formula; system; method; remark; formation energy of the most favorable site in the +1 charge state [eV]; ΔEf(q = -1) at the lowest-energy site, with q = -1 limited to the hydride [eV]
H_i in low-density a-InGaZnO4 (ρ = 4.75 g/cm³); 168-atom supercell, sample 8, EF at the CBM, referenced to ½H2; HSE06 hybrid DFT; "a learned potential made the glass; not checked against measurements"; -1.33; 0.27